First-principles data

formula, space group, system, theory, remark, result, experiment
Eu3Au7B2, P63/mmc, -, PBE+U, -, E_form -0.3 eV/atom, -
ordered AlSe0.75S0.25, -, sheet, DFT (r2SCAN), doubtful, m_e* 0.55 m₀, -
norsethite MgBaC2O6, "R-3m, #166", -, DFT (PBEsol), -, Hill shear modulus 34.95 GPa; polycrystalline Young's modulus (Hill) 91.54 GPa; elastic stiffness c11 198.7 GPa; elastic stiffness c12 65.86 GPa; elastic stiffness c13 42.80 GPa, -
SnZrSe4, "P2/m, #10", keeping the ZrSnS4 lattice, DFT-LDA, -, density of electronic states g(E) within roughly 0.2 eV on either side of the Fermi level 0.223 states/eV per atom, -
AlCu9PtIr, "Imm2, #44", -1.5% isotropic strain within the (001) plane, DFT-LDA, -, atomic volume 12 Å³ per atom, -
B2 FeCo, "Pm-3m, #221", -2% isotropic strain within the (001) plane, DFT (PBE), -, density of electronic states g(E) within roughly 0.2 eV on either side of the Fermi level 0.740 states/eV per atom; average Fermi velocity 3.748 10⁵ m/s; spin polarization near E_F -58.22 %; maximum spin magnetic moment on a single atom 2.752 μ_B; energy relative to the unstrained structure 7.810 meV atom⁻¹; mean in-plane stress (negative in compression) -4.992 GPa, "unstrained FeCo (Pm-3m): ordered moment = 2.9 μB (for Fe, ordered alloy, neutron diffraction and magnetometer)"
Cu2TaNbS6, Pmc21, +1.6% uniaxial strain along [010], PET-OMAD-S (machine-learned potential), -, energy relative to the unstrained structure 0.684 meV atom⁻¹; uniaxial stress (tension positive) 0.696 GPa, -
SnHfS2Te2, -, "sheet, -3% in-plane uniaxial strain perpendicular to the shortest lattice vector", RPBE, doubtful, workfunction 5.1 eV, -
rock-salt NaBr, "Fm-3m, #225", -, rSCAN, -, theoretical VBM–CBM gap 4.8 eV, "band gap = 7.5 eV (rock-salt, approximate)"
Al2CdSe2Te2, "C2, #5", "(001) biaxial strain, ε_∥ = +3%, ε_⊥ = 0", DFT (PBEsol), -, average nearest-neighbor distance 2.537 Å; minimum first-shell coordination distance d_min of Al 2.432 Å; longest Al bond length in the first coordination shell 2.649 Å, -
PdPtSbNa, "P3m1, #156", -, PET-MAD-S 1.6 (machine-learned potential), -, frequency of the lowest Γ-point optical mode (negative values denote imaginary frequencies) 95.13 1/cm, -
Cr2SbTe, "P-6m2, #187", +1.2% isotropic strain within the (0001) plane, DFT (r2SCAN), -, net magnetization 1.8 μ_B/atom, -
ordered Hf0.5Zr0.5S2, -, "sheet, +1% in-plane uniaxial strain perpendicular to the shortest lattice vector", PBE+SOC, -, theoretical VBM–CBM gap 1.2 eV, -
GeBiSbS4, -, sheet, DFT-LDA, doubtful: the gap is so narrow that the bands may be crossed or inverted, theoretical lowest direct band-gap energy E_dir 0.478 eV, -
SnZnPAs, "Pmm2, #25", "ε_[010] = +0.5%, uniaxial", DFT (PBE), -, lattice parameter a 4.123 Å; b lattice parameter 4.152 Å; c 5.787 Å; crystallographic density D_x 4.860 g/cm3; average nearest-neighbor distance 2.471 Å; minimum first-shell coordination distance d_min of As 2.481 Å, -
Co3Pd3Si2Ge, "Pm, #6", under +2.25% shear between [001] and [010], MACE-MPA-0 (machine-learned potential), -, energy relative to the unstrained structure 1.634 meV atom⁻¹; stress in shear 1.768 GPa, -
Zn2MgO3, "P21/m, #11", -, DFT (PBE), -, atomic volume 10 Å³ per atom, -
Ti2Nb5, C2/m, +2% biaxial strain in the (001) plane, revPBE, -, density of electronic states g(E) within roughly 0.2 eV on either side of the Fermi level 1.611 states/eV per atom, -
Cd2AsCl, "P3m1, #156", 6 GPa, DFT (PBE), -, atomic volume 25 Å³ per atom, -
Al2ScGaN4, "R-3m, #166", -, DFT (PBEsol), -, crystallographic density D_x 5.008 g/cm3; average nearest-neighbor distance 2.082 Å; lattice parameter a 2.979 Å; c 29.07 Å; mean bond length between the Ga site and its 6 nearest neighbours 2.120 Å, -
Zn3Cd2MgO6, "Cm, #8", "ε_[001] = +1.5%, uniaxial", MACE-MPA-0 (machine-learned potential), -, energy relative to the unstrained structure 0.752 meV atom⁻¹; uniaxial stress (tension positive) 1.180 GPa, -
GaIn2As3, "I-4m2, #119", keeping the In2GaP3 lattice, DFT (PBEsol), -, average nearest-neighbor distance 2.460 Å; mean bond length between the As site and its 4 nearest neighbours 2.484 Å, -
Al2MgH8, -, sheet, hybrid DFT (HSE06), -, electron affinity 2.7 eV, -
ordered GaP0.25Sb0.75, "P-43m, #215", -, revPBE+D3(BJ), -, atomic volume 26 Å³ per atom, -
In2Fe3, "R-3m, #166", "(0001) biaxial strain, ε_∥ = +1%, ε_⊥ = 0", PET-OMat-S (machine-learned potential), -, energy relative to the unstrained structure 2.301 meV atom⁻¹; mean in-plane stress (negative in compression) 2.214 GPa, -
InGaPAs, P3m1, -, PET-OMat-S (machine-learned potential), -, E_form -0.2 eV/atom, -
GeSb2Se2Te2, -, sheet, hybrid DFT (HSE06), doubtful, electron affinity 4.8 eV, -
MoWCr2N4, "P3m1, #156", -, DFT (PBE), doubtful: it includes the strain energy of another functional's geometry, E_form -0.5 eV/atom, -
Al3GaZn6O12, "Cm, #8", -, MACE-MPA-0 (machine-learned potential), -, compression modulus 163 GPa, -
HfSi7C8, "P3m1, #156", -, GFN1-xTB (tight binding), -, m_e* 4.94 m₀, -
CoFeTe2, -, "sheet, in-plane ε_xx = ε_yy = +0.75%", DFT (r2SCAN), doubtful, workfunction 4.1 eV, -
Ta4HfC5, "C2/m, #12", "ε_[010] = -1.6%, uniaxial", DFT (PBEsol), -, atomic volume 11 Å³ per atom, -